First-principles data

Task: estimate the MACE-MPA-0 (machine-learned potential) result for N2ScY in #123 (with the lattice vectors of ScInN2).
Answer: compression modulus 235 GPa

Q: What does MACE-MPA-0 (machine-learned potential) give for GaInLi2O4 in #12?
A: The compression modulus is 97 GPa.